[r²SCAN] WSiO5 (Pnma), (301) surface plane: ionization energy = 8.27 eV
[r²SCAN, of the electrons alone, at long wavelengths] NbZr2GaO8 (I-42m): n_max − n_min = 0.068, index of refraction = 2.323
[r²SCAN] PtBe5Te6 (P-4m2): volume per atom = 23.3 Å^3/atom
[r²SCAN] Bi2CaLi2 (P-3m1): enthalpy of formation = -0.54 eV atom⁻¹
[r²SCAN] P2O5 (P41212): D_calc = 3.38 g/cm3, energy above the convex hull of competing phases = 28 meV atom⁻¹, atomisation energy per atom = 5.06 eV atom⁻¹; vs experiment: P4O10 (amorphous): cohesive energy = 1626.8 kcal/mol, or 5.0389 eV per atom (298 K, thermochemical); P4O10 (phase not stated): density = 2300 kg/m³, or 2.3 g/cm³ (298 K)
[r²SCAN+rVV10] Mo3Ag2Te6 (C2/m): D_calc = 8.02 g/cm3, atomisation energy per atom = 3.69 eV atom⁻¹, N(E_F) = 0.162 per eV per atom
[DD-r²SCANH] CaNiCo2O6 (R-3): theoretical electronic band gap = 2.67 eV
[r²SCAN] Bi3LuO6 (P2_1/c), (101) surface plane: ionization energy = 4.65 eV
[Boltzmann equation in PET-OMat, on a structure that the potential relaxed and DFT didn't] Pt2VO6 (C2/m), temperature: 300, grain: 50: mean LTC at 300 K (phonon Boltzmann equation, machine-learned force field) = 16.50 W/(m K), largest principal value of the lattice thermal conductivity tensor at 300 K (machine learning interatomic potential, phonon BTE) = 21.80 W/(m K), min. principal κ_L (300 K, BTE, MLIP) = 11.77 W/(m K), κ_L anisotropy (max/min) at 300 K from the phonon BTE with an ML potential = 1.85, κ_L,avg (300 K, isotopically pure, BTE, MLIP) = 16.56 W/(m K), mean frequency-normalised phonon linewidth at 300 K from MLIP-based Boltzmann transport = 0.71 %
[HSE] Zn3Ni4Sc3Ca2Li2Sb7 (I-4m2): theoretical minimum direct band gap = 0.16 eV, D_calc = 5.86 g/cm3
[r²SCAN+D4] Hf4C3F2 (P-3m1): volume per atom = 13.1 Å^3/atom
[r²SCAN] Sn2CdGeSe4 (R3m): enthalpy of formation = -0.40 eV atom⁻¹
[r²SCAN] Al4ZnNi (P4/nbm): enthalpy of formation = -0.23 eV atom⁻¹
[r²SCAN] GaSi2P (R3m): volume per atom = 20.2 Å^3/atom
[r²SCAN's bands fitted to HSE06's (with spin-orbit coupling)] TaCu3Te3Se (R3m), temperature: 600, bands: hse06, carriers: holes, doping: 19: HSE06+SOC band gap of the bands used = 1.61 eV
[r²SCAN+U] Mo2ThO6 (Pnma): volume per atom = 12.9 Å^3/atom